Simulation summary

cyclo[CH2CH2CH2CH2CH]* -> cyclo[CH2CH2CH2CHCH]* + H* on Al-terminated Ni2Al3(10-11) by r2SCAN+rVV10//rev-vdW-DF2 (remark: the same calculation in rev-vdW-DF2 missed its lab check) => activation barrier from the adsorbed reactant 1.16 eV